DFT results

| Compound | Case | Method | Remark | Result |
|---|---|---|---|---|
| glassy InGaZnO4 | Zn atom (bonded to 4 O; 4.00 Å from the defect) at an O vacancy holding two H (charge +2; as one H on metal and a hydroxyl; the missing O was bonded to 2 In, 1 Ga and 1 Zn; nearest metals In at 2.0 Å, Zn at 2.1 Å, Ga at 2.3 Å, In at 2.8 Å and Zn at 3.2 Å) | DFT (r2SCAN) | such values missed their lab check; a learned potential made the glass; the sign means little, as η is near 1 | ⁶⁷Zn quadrupolar coupling constant C_Q -17.9 MHz; electric field gradient asymmetry parameter 0.96 |
| amorphous InGaZnO_x (In/Ga/Zn molar ratio 2/1/2) | Zn atom (bonded to 4 O; to 5 O without the defect; 2.95 Å from the defect) at interstitial H (charge -1; as H on metal; nearest metals Zn at 1.8 Å, In at 1.8 Å, Zn at 3.0 Å, Ga at 3.0 Å and In at 3.0 Å) | DFT (r2SCAN) | such values missed their lab check; a learned potential made the glass; usually not the lowest form at this charge; includes a lasting rearrangement of the glass | ⁶⁷Zn quadrupolar coupling constant C_Q 19.7 MHz; electric field gradient asymmetry parameter 0.47 |
| amorphous In-Ga-Zn oxide (In:Ga:Zn = 1:3:6) | Zn atom (bonded to 3 O; to 4 O without the defect; 2.88 Å from the defect) at interstitial H (charge -1; as a hydroxyl; nearest metals Zn at 2.5 Å, Ga at 2.5 Å, In at 2.6 Å, Zn at 2.6 Å and Zn at 2.9 Å) | DFT (r2SCAN) | such values missed their lab check; a learned potential made the glass; metals trap two of the electrons, and in HSE06 such forms are almost never as stable as charge +1; includes a lasting rearrangement of the glass | ⁶⁷Zn quadrupolar coupling constant C_Q 20.9 MHz; electric field gradient asymmetry parameter 0.61 |
| amorphous In-Zn oxide (In:Zn = 1:5) | Zn atom (neighbours O at 1.84, 1.87 and 1.92 Å; nearest metal Zn at 2.89 Å; 2.66 Å from the defect) at an O vacancy (charge +2; the missing O was bonded to 3 In and 2 Zn; nearest metals In at 2.5 Å, In at 2.5 Å, Zn at 2.5 Å, In at 2.6 Å and Zn at 2.7 Å) | LAK on r2SCAN geometries | such values missed their lab check; a learned potential made the glass | ⁶⁷Zn quadrupolar coupling constant C_Q 59.7 MHz; electric field gradient asymmetry parameter 0.30 |
| amorphous In-Zn-O with In:Zn = 1:3 | Zn atom (bonded to 4 O at 1.89 to 2.04 Å) (the higher in coupling of 2 such), defect-free, quenched sample 3 | DFT (r2SCAN) | such values missed their lab check; a learned potential made the glass | ⁶⁷Zn quadrupolar coupling constant C_Q -18.8 MHz; electric field gradient asymmetry parameter 0.58 |
| amorphous InGaZnO_x (In/Ga/Zn molar ratio 1/2/1) | Zn atom (bonded to 4 O at 1.90 to 2.18 Å), defect-free, quenched sample 1 | r2SCAN with semicore states | such values missed their lab check; a learned potential made the glass; the sign means little, as η is near 1 | ⁶⁷Zn quadrupolar coupling constant C_Q 30.0 MHz |
| amorphous Ga-Zn-O with Ga:Zn = 1:2 | Zn atom (bonded to 4 O at 1.89 to 2.08 Å), defect-free, quenched sample 1 | DFT (r2SCAN) | such values missed their lab check; a learned potential made the glass | ⁶⁷Zn quadrupolar coupling constant C_Q 17.6 MHz; electric field gradient asymmetry parameter 0.81 |
| amorphous InGaZnO_x (In/Ga/Zn molar ratio 1/1/2) | Zn atom (bonded to 4 O; 3.16 Å from the defect) at an O vacancy (charge +2; the missing O was bonded to 2 In and 2 Zn; nearest metals Zn at 1.7 Å, In at 2.6 Å, Ga at 3.0 Å, Zn at 3.1 Å and Zn at 3.2 Å) | DFT (r2SCAN) | such values missed their lab check; a learned potential made the glass; includes a lasting rearrangement of the glass | ⁶⁷Zn quadrupolar coupling constant C_Q -15.0 MHz; electric field gradient asymmetry parameter 0.83 |
| amorphous InGaZnO_x (In/Ga/Zn molar ratio 1/1/4) | Zn atom (bonded to 5 O; to 4 O without the defect; 3.66 Å from the defect) at an O vacancy holding one H (charge -1; as H on metal; the missing O was bonded to 1 Ga and 3 Zn; nearest metals Ga at 1.7 Å, Zn at 2.0 Å, Zn at 2.5 Å, Zn at 2.6 Å and Zn at 3.3 Å) | DFT (r2SCAN) | such values missed their lab check; a learned potential made the glass; it may ionize in a larger cell; metals trap two of the electrons, and in HSE06 such forms are almost never as stable as charge +1; includes a lasting rearrangement of the glass | ⁶⁷Zn quadrupolar coupling constant C_Q 16.1 MHz; electric field gradient asymmetry parameter 0.81 |
| amorphous In-Ga-Zn oxide (In:Ga:Zn = 10:1:1) | Zn atom (bonded to 4 O; 3.41 Å from the defect) at an O vacancy (charge +2; the missing O was bonded to 4 In; nearest metals In at 2.1 Å, In at 2.4 Å, In at 2.6 Å, In at 2.6 Å and Zn at 3.4 Å) | DFT (r2SCAN) | such values missed their lab check; a learned potential made the glass; the sign means little, as η is near 1 | ⁶⁷Zn quadrupolar coupling constant C_Q -25.2 MHz; electric field gradient asymmetry parameter 0.94 |
| amorphous Ga-Zn oxide (Ga:Zn = 1:5) | Zn atom (bonded to 4 O; 2.80 Å from the defect) at an O vacancy holding two H (charge +2; as one H on metal and a hydroxyl; the missing O was bonded to 2 Ga and 1 Zn; nearest metals Ga at 1.4 Å, Zn at 1.9 Å, Ga at 2.3 Å, Zn at 3.6 Å and Zn at 3.6 Å) | DFT (r2SCAN) | such values missed their lab check; a learned potential made the glass; includes a lasting rearrangement of the glass | ⁶⁷Zn quadrupolar coupling constant C_Q -16.4 MHz; electric field gradient asymmetry parameter 0.70 |
| amorphous In-Ga-Zn oxide (In:Ga:Zn = 4:2:3) | Zn atom (bonded to 5 O; 2.57 Å from the defect) at an O vacancy holding two H (charge +2; as one H on metal and a hydroxyl; the missing O was bonded to 2 In and 2 Ga; nearest metals Ga at 1.8 Å, Ga at 2.2 Å, In at 2.4 Å, In at 2.5 Å and Zn at 3.5 Å) | DFT (r2SCAN) | such values missed their lab check; a learned potential made the glass | ⁶⁷Zn quadrupolar coupling constant C_Q 22.1 MHz; electric field gradient asymmetry parameter 0.44 |
| amorphous InGaZnO_x (In/Ga/Zn molar ratio 5/1/3) | Zn atom (bonded to 5 O; 3.75 Å from the defect) at an O vacancy (charge +2; the missing O was bonded to 3 In; nearest metals In at 2.3 Å, In at 2.6 Å, In at 2.6 Å, Zn at 2.9 Å and In at 2.9 Å) | HSE06 on r2SCAN geometries | such values missed their lab check; a learned potential made the glass | ⁶⁷Zn quadrupolar coupling constant C_Q 15.8 MHz |
| amorphous InGaZnO_x (In/Ga/Zn molar ratio 2/2/1) | Zn atom (bonded to 4 O at 1.90 to 2.18 Å), defect-free, quenched sample 5 | LAK on r2SCAN geometries | such values missed their lab check; a learned potential made the glass | ⁶⁷Zn quadrupolar coupling constant C_Q -20.5 MHz |